Simulation summary

When the open step edge parallel to [11-2] between (111) terraces of cobalt disilicide (CoSi2) (Fm-3m fluorite type, unreconstructed surface, step height of one layer) is calculated with PBEsol (remark: the same calculation in r2SCAN+rVV10 missed its lab check), the E_step/E_step(B) (energies per length, close-packed B step with a triangular microfacet) is 1.19 and the step formation energy β per unit length extrapolated to infinite terrace width from 5.6–13.1 Å wide terraces is 202.1 meV/Å.